At the r²SCAN level, a Ga atom (bonded to 4 O; 3.37 Å from the defect) at interstitial H (charge +1; as a hydroxyl; nearest metals Zn at 2.4 Å, In at 2.7 Å, In at 2.7 Å, In at 2.7 Å and Ga at 3.4 Å) in In-Ga-Zn oxide (amorphous, 3:1:2 metal atomic ratio) (remark: not checked against measurements; a learned potential made the glass; without the cell's charged background, about 0.2 eV higher per unit of positive charge; with the core hole its sign may differ) shows an initial-state Ga 1s binding-energy shift (relative to its element's mean in the defect-free film) of 0.09 eV and an initial-state Ga 1s binding-energy shift (relative to the same atom without the defect) of 0.15 eV.